Computed values

Within r2SCAN+U, Sr3Co2O4Cl2 (I4/mmm) is found to have a computed least direct gap of 2.34 eV.
Within r²SCAN, CoCO3 (R-3c) is found to have a density of 4.27 g/cm³, an energy above competing phases of -64 meV/atom and a cohesive energy of 5.56 eV/atom. Measurements on CoCO3 (R-3c) find a density of 4.13 g/cm³ (given as relative density).
AuP (Imma) was studied in r²SCAN, where its energy of formation equals -0.16 eV/atom.
Cs2Mn3Te4 (C222) was studied in r2SCAN+rVV10, where its largest atomic moment equals 4.32 μB, its magnetisation equals 0.19 T and its lead of parallel spins over the best other order equals -226 meV per magnetic atom.
Within PBE, MnAu2 (Cmmm) is found to have a largest atomic moment of 3.94 μB, a magnetisation of 0.92 T, a size of the spin polarisation at Fermi level of 42 % and a lead of parallel spins over the best other order of 43 meV per magnetic atom. When MnAu2 (CaC2 type, I4/mmm) is measured, the ordered moment is 3 μB (for Mn). When MnAu2 (I4/mmm) is measured, the saturation moment per atom is 1.16 μB (in a saturating field, field-induced ferromagnetic state, above 20 kOe).
EuIn2As2 (P63/mmc) was studied in r2SCAN+rVV10, where its shear modulus equals 32 GPa and its Young's modulus equals 80 GPa.
SbSiSeS2 (P-1) was studied in rev-vdW-DF2, where its density equals 3.99 g/cm³ and its energy above competing phases equals 93 meV/atom.
Rb2LiCuCl6 (P-3m1) was studied in r2SCAN+rVV10, where its energy of formation equals -1.64 eV/atom.
Within PBE, LN (R-3c) is found to have a computed least direct gap of 3.80 eV. When LiNbO3 (R3c) is measured, the smallest direct gap is 3.9 eV (single crystal, 298 K, direct transition).
Within r²SCAN, YPd2Pt (Cmcm) is found to have an energy of formation of -0.92 eV/atom.
Within PBE, Mn4B3C (Amm2) is found to have an energy of formation of -0.27 eV/atom.
Within HSEsol, AgCuB2S4 (P2221) is found to have a net moment of 0.00 μB/atom.